First-principles data

Crystal & Case & Method & Remark & Lattice thermal conductivity (LTC) at T = 200 K [W/(m K)] & Lattice thermal conductivity (LTC) at T = 400 K [W/(m K)] & Lattice thermal conductivity (LTC) at T = 600 K [W/(m K)] \\
\hline
cubic GaAs & O$_{\mathrm{As}}$, q = +1, n$_{def}$ = 1 × 10²⁰ cm⁻³, no scattering by free carriers & HSE06 (partly with r2SCAN force constants) + T-matrix and Boltzmann transport & the same calculation in r2SCAN missed its lab check on dopants that give free carriers; the defect's scattering is probably a little low & 31.2 & 18.7 & 13.5 \\